Calculated properties

compound, symmetry, method, result
CsAuSe2S, C2/c, r2SCAN+rVV10, "occupation n_3p per S atom 4.3; sulfur 3p band centre (filled states only, valence band top at zero) -3.25 eV"
Hf2Fe3Si, P63/mmc, r2SCAN meta-GGA, occupation n_5d per Hf atom 3.2; occupied Hf 5d band centre relative to E_F -2.53 eV; occupation n_3d per Fe atom 6.8; occupied Fe 3d band centre relative to E_F -2.45 eV; occupation n_3p per Si atom 3.2; occupied Si 3p band centre relative to E_F -3.99 eV
YCu2Se3, C2/m, r2SCAN meta-GGA, occupation n_4d per Y atom 1.9; occupation n_3d per Cu atom 9.7; occupied Cu 3d band centre relative to E_F -2.20 eV; occupation n_4p per Se atom 4.7; occupied Se 4p band centre relative to E_F -2.76 eV
C15H12N4OS, P-1, r2SCAN+rVV10, "occupation n_2p per N atom 3.6; nitrogen 2p band centre (filled states only, valence band top at zero) -5.43 eV; occupation n_3p per S atom 3.9; sulfur 3p band centre (filled states only, valence band top at zero) -4.41 eV"